We ran DFT (LDA) on orthorhombic TiNi$_{2}$ in Cmcm (remark: doubtful: the average over energy may be far from the value at the Fermi level itself, and can even change the other way) and found that its N(E) within ~0.2 eV of E$_{F}$ is 0.895 states/eV per atom.
When tetragonal TiMnAlGa in I4/mmm is calculated with DFT (LDA), the calculated E$_{gap}$ is 0.00 eV.
When Ni2SiO4 in Fd-3m (+3% biaxial strain in the (111) plane) is calculated with DFT-PBEsol, the net magnetic moment μ is 0.57 μB per atom.
When orthorhombic CsRb$_{2}$MgBr$_{5}$ in Immm ((100)-plane biaxial strain: +1.5%) is calculated with DFT-r2SCAN, the mean atomic volume is 38.2 Å3/atom.
We ran DFT-HSE06 on Fr4ZnSb2 in R-3m and found that its calculated minimum direct band gap is 1.205 eV.
We ran DFT-PBEsol on monoclinic Y2ScNa3O6 in No. 12 (remark: doubtful) and found that its orientationally averaged effective hole mass (harmonic average) is 1.050 m0.
When orthorhombic ordered Ca$_{2}$Si$_{0.5}$Ge$_{0.5}$O$_{4}$ in F222 is calculated with DFT-r2SCAN, the orientationally averaged effective hole mass (harmonic average) is 1.786 m0 and the ω$_{max}$(Γ) of the simulation cell is 907.8 1/cm.
We ran DFT-PBEsol on orthorhombic ordered Mg$_{0.25}$Cd$_{0.5}$Zn$_{0.25}$Se in Pmm2 and found that its speed of sound (shear waves, polycrystal) is 1.871 km/s and its Debye characteristic temperature from elastic data is 211.3 K.